DFT results

Formula	System	Functional	Remark	Result
noncentrosymmetric orthorhombic Pca2₁ polymorph of Hf0.5Zr0.5O2	(111) film at -3% biaxial strain, one quasi-random Hf16Zr16O64 cell	r2SCAN+rVV10	-	mean BEC of Hf 5.25 e; mean BEC of Zr 5.34 e; mean BEC of O -2.65 e
HfO2 in the tetragonal P42/nmc phase	clamped to the polar phase's (011) plane at -3% biaxial strain, in its own lowest orientation	r2SCAN+rVV10	the tetragonal cell is distorted, and is tetragonal only on average	mean BEC of Hf 5.06 e; mean BEC of O -2.53 e
t-Hf0.5Zr0.5O2 (space group P42/nmc) with uncompensated vacancies on 3.12% of the O sublattice	clamped to the polar phase's (111) plane at 0% biaxial strain, in its own lowest orientation, one quasi-random Hf16Zr16O62 cell	r2SCAN+rVV10	-	mean BEC of Hf 5.40 e; mean BEC of Zr 5.13 e; mean BEC of O -2.72 e
monoclinic (P21/c) HfO2 with uncompensated vacancies on 3.12% of the O sites	clamped to the polar phase's (111) plane at -2% biaxial strain, in its own lowest orientation, Hf32O62 cell	r2SCAN+rVV10	the monoclinic phase is strongly distorted	mean BEC of Hf 5.08 e; mean BEC of O -2.62 e
ferroelectric orthorhombic (Pca2_1) Hf0.25Zr0.75O2 with 3.12% uncompensated oxygen vacancies (per O site)	stress-free, one quasi-random Zr24Hf8O62 cell	r2SCAN+rVV10	-	mean BEC of Hf 5.36 e; mean BEC of Zr 5.21 e; mean BEC of O -2.71 e
monoclinic P21/c HfO2 with 3.12% anion-site N doping and 1.56% of O sites vacant for charge compensation	clamped to the polar phase's (111) plane at 0% biaxial strain, in its own lowest orientation, Hf32O61N2 cell	r2SCAN+rVV10	the monoclinic phase is strongly distorted	mean BEC of Hf 5.16 e; mean BEC of N -3.09 e; mean BEC of O -2.61 e
monoclinic (P21/c) HfO2 with N on 3.12% of the anion sites and F on 3.12% of the anion sites	stress-free, Hf32O60N2F2 cell	r2SCAN+rVV10	-	mean BEC of Hf 5.11 e; mean BEC of O -2.57 e; mean BEC of N -3.10 e; mean BEC of F -1.58 e